KSnFI₂ (P2₁/m) was studied in HSE06+BSE, where its n(589 nm) with excitonic effects equals 2.740.
Within HSE, AuAgIn₃Sn (Pmm2) is found to have a DOS within ~0.2 eV of EF of 0.281 states/eV per atom.